DFT results

| Crystal | System | Method | Remark | Result |
|---|---|---|---|---|
| bare TiN(100) | reaction [C2F3O2]* + Mo(CO)6 → [C2F3O2]Mo(CO)5* + CO at a full inhibitor layer of CF3COOH (bound by CF3COOH → C2O2F3* + ½ H2; 5.6 per nm²), less one molecule per cell,, 1.78 nm² cell | r2SCAN+rVV10 | not checked against measurements; from a constrained structure, not a true saddle | transition-state level, with the zero of energy at the separated reactants 4.01 eV; ΔE‡ (from the adsorbed state) 4.77 eV |
| β-Si3N4(0001) with 6.0 Si-H and 6.0 NH per nm² | reaction Ru(tmm)(CO)3 → Ru(tmm)(CO)2* + CO (Ru(tmm)(CO)3 = tricarbonyl(trimethylenemethane)ruthenium), 1.50 nm² cell | r2SCAN+rVV10 | this method missed its lab check on barriers; from a constrained structure, not a true saddle | ΔE‡ (from the adsorbed state) 1.61 eV; transition-state level, with the zero of energy at the separated reactants 1.08 eV |